Computed values

Compound; Symmetry; Case; Theory; Remark; Rigid ΔW_sep per Si atom (doped minus pure crystal) [eV]; Ideal cleavage strength (rigid separation, estimated at the opening where the r2SCAN stress peaks) [GPa]; Relative change in peak traction compared with the pure crystal, estimated at the r2SCAN peak opening [%]
Cu; Fm-3m; cleavage along a (111) plane doped with Si at Cu sites, Γ_Si = 4.52 nm⁻² (1 per 4 primitive 2D cells), cell charge q = 0, cleaved between atomic planes spaced by 2.06 Å; r²SCAN+rVV10 on r²SCAN geometries; not checked against measurements; -0.50; 22.5; -6.5